DFT results

* Zn2FeTaO6 (P21/m): r2SCAN+U field gradient Vzz (Fe) 2.70 ×10²¹ V/m², field gradient's asymmetry (Fe) 0.63, field gradient Vzz (Ta) 30.6 ×10²¹ V/m², field gradient's asymmetry (Ta) 0.20, quadrupole coupling size (Ta) 2346 MHz, highest NQR line (Ta) 501 MHz
* double perovskite La2MgRhO6: r2SCAN field gradient Vzz (La) -10.5 ×10²¹ V/m², field gradient's asymmetry (La) 0.62, quadrupole coupling size (La) 52.3 MHz, highest NQR line (La) 10.7 MHz, field gradient Vzz (Mg) 0.43 ×10²¹ V/m², field gradient's asymmetry (Mg) 0.81